First-principles data

Calculations on an O atom (bonded to 1 In and 2 Ga; 2.54 Å from the defect) at interstitial H (charge -1; as a hydroxyl; nearest metals Ga at 2.5 Å, In at 2.7 Å, Ga at 2.9 Å, In at 2.9 Å and Ga at 3.1 Å) in In-Ga-Zn oxide (amorphous, 2:3:1 metal atomic ratio) with r²SCAN (remark: not checked against measurements; a learned potential made the glass; metals trap two of the electrons, and in HSE06 such forms are almost never as stable as charge +1; without the cell's charged background, about 0.2 eV higher per unit of positive charge; with the core hole its sign may differ) yield an initial-state O 1s binding-energy shift (relative to its element's mean in the defect-free film) of -0.27 eV and an initial-state O 1s binding-energy shift (relative to the same atom without the defect) of 0.11 eV.

With PBEsol ΔSCF on r2SCAN+rVV10 geometries, we obtain for a C atom (in C2H5; bonded to 3 H and C) of reacted ZnEt2 (split into C2H5Zn (on Cu and O) and C2H5O (with O from the slab, with no bond to the surface)) on bare Cu$_{2}$O (111) substrate (coverage 0.81 per nm²) (remark: not checked against measurements; another termination may be more stable; the surface is metastable, as it has a lower form; includes a rearrangement of the slab; other products may be lower) a core-level C 1s binding-energy shift (relative to C bonded to 3 H and C in gaseous ZnEt2) of -0.03 eV.

Calculations on the aqueous cleavage of the Ge-Si bond of Ge(OH)-Si at a corner of a ten-atom cage cut from silicon and capped with H, as on a (111) face, with Si elsewhere (a cluster model of SiGe) by OH⁻ (3 further explicit waters, etchant at 1 mol/L, an alternative to the lowest path found, associative path) with ωB97M-V/C-PCM//B3LYP-D4 (remark: this method missed its lab check; ωB97M-V's barriers for Ge and SiGe are far above those from measured etch rates) yield a Gibbs energy barrier at 25 °C (largest rise from the reactants or any minimum reached first) of 96.9 kJ/mol.

With HISS, we obtain for near-interface Ga vacancy in a pseudomorphic Al$_{0.25}$Ga$_{0.75}$N/GaN(0001) heterostructure (1.6 Å into the Al0.25Ga0.75N from interface 1, the Ga face, (0001), of GaN against Al0.25Ga0.75N, at a site bonded to 4 N) (remark: one site in one model; a metastable level in HSE06; the defect moves or rebonds away from this site; a broken-symmetry spin state; the same calculation in HSE06 missed its lab check) a transition level above valence band of GaN (+2/+1) of 0.56 eV.

With LC-ωPBE-D3(BJ)/SMD//B3LYP-D4, we obtain for Ti-N cleavage by aqueous HF$_{2}$⁻ etchant on surface-oxidized Ti nitride (surface cluster model TiF$_{3}$-NHTi(OH)$_{3}$) (3 further explicit waters, etchant at 1 mol/L, a path on which the metal first binds the new group) (remark: this method missed its lab check; the metal has fewer neighbors than in many solids, so may react far more easily than its film; the metal may hold too few waters; ωB97M-V's barriers on metals are below measured ones; forms with a further bridge, which can be much lower, were left out) a Gibbs energy barrier at 25 °C (largest rise from the reactants or any minimum reached first) of 57.4 kJ/mol and a log10 of the Eyring rate per bond in s⁻¹ (25 °C, 1 mol/L of etchant) of 2.7.

Calculations on the gas-phase proton-transfer reaction Ru(CH$_{3}$O)F$_{4}$ + CH$_{3}$OH → Ru(CH$_{3}$O)$_{2}$F$_{3}$ + HF with r2SCAN-D4//ωB97X-D3(BJ) (remark: the same calculation in ωB97M-V missed its lab check on activation energies; the saddle lies below the separated products; spin-contaminated) yield an activation enthalpy at 298 K (from separated reactants, doublet path) of -29.1 kJ/mol.

Calculations on Si nitride Si-N bond cleavage by H$_{2}$PO$_{4}$⁻ (Si(NH$_{2}$)$_{2}$(OH)-N(SiH$_{3}$)$_{2}$ cluster, aqueous phase) (3 further explicit waters, etchant at 1 mol/L, an alternative to the lowest path found, associative path) with ωB97M-V/SMD//B3LYP-D4 (remark: this method missed its lab check; ωB97M-V's Si-N barriers are far below those from measured etch rates) yield a Gibbs energy barrier at 25 °C (largest rise from the reactants or any minimum reached first) of 35.9 kJ/mol.

Calculations on Sb on Si's site with added H near the interface of nitrided SiO2 on the polar faces of 4H-SiC (3.1 Å into the 4H-SiC from interface 1, the Si face, (0001), of 4H-SiC against nitrided SiO2) with r²SCAN (remark: one site in one model; a metastable level in HSE06; its depth differs with its charge; the same calculation in HSE06 missed its lab check) yield a transition level above valence band of 4H-SiC (+2/+1) of 0.64 eV and a transition level above valence band of 4H-SiC (+1/0) of 0.65 eV.